compound  space group  method  result
CuScCl4  C2/c  r2SCAN+rVV10  ⟨V_Bader⟩(Cu) 15.9 Å³; ⟨V_Bader⟩(Sc) 9.7 Å³; ⟨V_Bader⟩(Cl) 28.3 Å³
FeNi3Rh2  C2/m  r2SCAN meta-GGA  plasma energy ħω_p 4.75 eV; root mean square (RMS) electron velocity on the Fermi surface 3.62 ×10⁵ m/s; bulk resistivity × electron mean free path 9.57 ×10⁻¹⁶ Ω m²; ωp,min 3.86 eV; Drude plasma energy (maximum over directions) 5.94 eV; figure of merit ρλ along the optimal transport axis 6.23 ×10⁻¹⁶ Ω m²